YGe2 (space group C2/m) was studied in vdW-DF-cx, where its DOS within ~0.4 eV of EF equals 0.446 states/eV per atom.

Within PET-MAD-S 1.6 (machine-learned potential), PdCu4Au2 (space group P-4m2) is found to have a mean atomic volume of 14.7 Å^3/atom.

Within LAK, Cd2Ti4SiC (space group P2/m) (1/1 superlattice) is found to have a R(589 nm) of 52.67 %, a RI at 589 nm of 2.912, an extinction coefficient k at 589 nm of 3.051, a RI at 193 nm of 1.246 and an extinction coefficient k at 193 nm of 2.236.

ZrPtSi2 (space group Cmcm) was studied in HSEsol, where its calculated bandgap equals 0.00 eV.

Within DFT (r2SCAN), AgPtCu2 (space group P2/c) (2 + 2 superlattice) is found to have a DOS within ~0.4 eV of EF of 0.355 states/eV per atom.

Sn2Ge2SeSTe2 (space group Pm) (1 + 1 superlattice) was studied in DFT (r2SCAN) (remark: doubtful), where its conduction-band effective mass equals 0.28 m0.

MgHfZrIn (space group Pmmm) (2/2 superlattice) was studied in DFT-PBEsol, where its formation energy from the elements equals -0.15 eV per atom.

ZrTiGaC (space group Pm) (2/2 superlattice) was studied in DFT (r2SCAN), where its mass density equals 5.978 g/cm^3, its average distance from each atom to its closest neighbor equals 2.347 Å, its cell length a equals 7.859 Å, its cell length b equals 3.191 Å, its unit-cell edge length c equals 10.14 Å and its β (conventional cell) equals 105.2 deg.

Within PET-MAD-S 1.6 (machine-learned potential), Ag3Au3Sn2 (space group Pmn2_1) (2/2 superlattice) is found to have a GH of 15.26 GPa, an isotropic Young's modulus in the Voigt–Reuss–Hill (VRH) scheme of 43.19 GPa, a Poisson's ratio (Voigt–Reuss–Hill average) of 0.415, a speed of sound (longitudinal, polycrystalline) of 2.899 km/s, a polycrystalline transverse sound velocity of 1.107 km/s and an elastic-constant Debye temperature TD of 139.6 K.

Within hybrid DFT (HSE06), MgSiAsP (space group I2_12_12_1) (1/1 superlattice) is found to have a conduction-band effective mass of 0.33 m0.

Within DFT (r2SCAN), NbVMoAl (space group Ama2) (remark: doubtful: the average over energy may be far from the value at the Fermi level itself, and can even change the other way) is found to have a DOS within ~0.4 eV of EF of 1.068 states/eV per atom.

NbCrN (space group P4/nmm) was studied in DFT (r2SCAN), where its calculated bandgap equals 0.00 eV.

Within optB88-vdW, Mn2CoNiSi2 (space group Pmc2_1) (1/1 superlattice) is found to have a net magnetization of 0.91 Bohr magnetons per atom.

Within DFT (r2SCAN), Ti4CO2N (space group P4/mmm) (1/1 superlattice) is found to have a formation energy from the elements of -2.09 eV per atom.

Within DFT-PBEsol, PrSCl (space group P4/nmm) is found to have a mean atomic volume of 21.6 Å^3/atom.

Within DFT-PBEsol, Li2TaNbO4 (space group P-3m1) (2/2 superlattice) is found to have a formation energy from the elements of -2.51 eV per atom.

Within WC, TaCoNiAl (space group F-43m) (1/1 superlattice) is found to have a DOS within ~0.4 eV of EF of 0.883 states/eV per atom.

Within LMBJ, Li3AgH4Se2S2 (space group P1) (1/1 superlattice) is found to have a conduction-band effective mass of 0.61 m0.

Within SCAN, rock-salt ZnTe (space group Fm-3m) (remark: doubtful: it includes the strain energy of another functional's geometry) is found to have a formation energy from the elements of -0.15 eV per atom. Measurements on ZnTe (F-43m) find a formation enthalpy of -28.5 kcal/mol (298 K).

Within HISS, an isolated sheet of PbZnSeTe (remark: doubtful) is found to have an IP of 6.45 eV.

CsSrSb (space group P4/nmm) was studied in DFT (r2SCAN), where its mh* (harmonic average over directions) equals 1.099 m0.

Within HSE06+D3, a sheet of LuOBr (two layers, parallel, Br over O) is found to have an IP of 7.99 eV.

ZrTiCl4Br4 (space group P2) (1/1 superlattice) was studied in PET-MAD-S 1.6+D3(BJ) (machine-learned potential), where its mean atomic volume equals 28.7 Å^3/atom.

Th2SnPbS6 (space group P-1) (2/2 superlattice) was studied in MACE-MPA-0+D3(BJ) (machine-learned potential), where its formation energy from the elements equals -1.49 eV per atom.

BaCu3Si (space group P4/nmm) was studied in hybrid DFT (HSE06), where its formation energy from the elements equals -0.16 eV per atom.

Within PET-MAD-S 1.6 (machine-learned potential), HgCu2SbSe4 (space group I-42m) is found to have an elastic stiffness coefficient c44 of 2.85 GPa, a highest phonon frequency at q = 0 for the cell used in the calculation of 188.2 cm-1, a Poisson's ratio (Voigt–Reuss–Hill average) of 0.443, a speed of sound (longitudinal, polycrystalline) of 3.205 km/s, a polycrystalline transverse sound velocity of 1.026 km/s and an elastic-constant Debye temperature TD of 118.3 K.

Within HSEsol, IrPtSi2 (space group P2_1/c) (2/2 superlattice) is found to have a mean atomic volume of 14.2 Å^3/atom.

CaAsH (space group R3m) was studied in DFT (r2SCAN), where its mh* (harmonic average over directions) equals 0.277 m0, its GH equals 26.38 GPa, its isotropic Young's modulus in the Voigt–Reuss–Hill (VRH) scheme equals 65.54 GPa, its elastic stiffness coefficient c11 equals 75.75 GPa, its elastic stiffness coefficient c12 equals 30.41 GPa and its elastic stiffness coefficient c13 equals 23.78 GPa.

Within DFT-PBEsol, VFeNiPt (space group P4/mmm) (2/2 superlattice) (remark: doubtful) is found to have a net magnetization of 0.22 Bohr magnetons per atom.

Within DFT-PBEsol, Gd2VAsO8 (space group I-4m2) (1 + 1 superlattice) is found to have an incompressibility of 131 GPa.

Within PBEsol+DMFT, CrMoB3 (space group C2/m) (2/2 superlattice) is found to have a largest long-lived d-shell local moment in the paramagnetic state of 0.703 μB, a largest unscreened (instantaneous) d-shell local moment of 2.040 μB and a quasiparticle mass enhancement factor m*/mb of 1.507.

Within DFT-PBEsol, Mg2Zn2Cd2S4TeSe (space group Cm) (2 + 2 superlattice) is found to have a conduction-band effective mass of 0.14 m0.